First-principles data

HSE06 on r²SCAN geometries gives an O atom (bonded to 1 In, 1 Ga and 2 Zn; 2.83 Å from the defect) at an O vacancy with one H 3.6 Å away (charge -1; as H on metal; the missing O was bonded to 3 In and 1 Ga; the metals nearest to the vacant site are Zn at 1.5 Å, Ga at 1.6 Å, In at 2.5 Å, Zn at 2.8 Å and Zn at 3.5 Å) in amorphous oxide with a metal composition of In:Ga:Zn = 3:1:2 (remark: such values missed their lab check; a learned potential made the glass; it may ionize in a larger cell; metals trap two of the electrons, and in HSE06 such forms are almost never as stable as charge +1) a ¹⁷O QCC (C_Q) of -2.21 MHz.